DFT results

short-circuited Ru(0001)/Hf0.5Zr0.5O2(111)/Ru(0001) capacitor with a polar Pca2_1 film, 6 cation planes thick, ordered alloy, hcp Ru strained to fit the film, abrupt single-domain model, polarization counted from cubic fluorite, with Mg in place of all the outermost cations and 1 O removed for each outermost cation at its top interface, polarized away from the top interface, at the interface that the polarization points away from; r2SCAN+rVV10 (remark: not checked against measurements; the film reconstructed here); interlayer spacing between the last cation layer of the film and the first electrode layer: 2.59 Å; interface-plane rumpling on the electrode side: 0.19 Å; areal Bader charge density of the nearer half of the electrode: -0.42 e/nm²
polar Pca2_1 Hf0.5Zr0.5O2(001) slab between the O faces of two RuO2(100) electrodes shorted together, 8 cation planes thick, ordered alloy, rutile RuO2 strained to fit the film, abrupt single-domain model, polarization counted from cubic fluorite, with 1/2 O added for each outermost cation at its top interface, polarized away from the top interface, at the interface that the polarization points toward; r2SCAN+rVV10 (remark: not checked against measurements; the film became distorted at an interface; the film reconstructed here); interlayer spacing between the last cation layer of the film and the first electrode layer: 1.53 Å; interface-plane rumpling on the electrode side: 0.51 Å; areal Bader charge density of the nearer half of the electrode: -2.06 e/nm²; average net Bader charge of the outermost O in the film: -1.14 e; max. height of film O above the film's terminating cation layer: 1.29 Å